Y4SbTe3 (space group #65) | r2SCAN+rVV10 | resistivity times mean free path along worst axis: 18.8 ×10⁻¹⁶ Ω m²
VAlGe (space group #153) | r2SCAN | resistivity times mean free path along worst axis: 39.6 ×10⁻¹⁶ Ω m²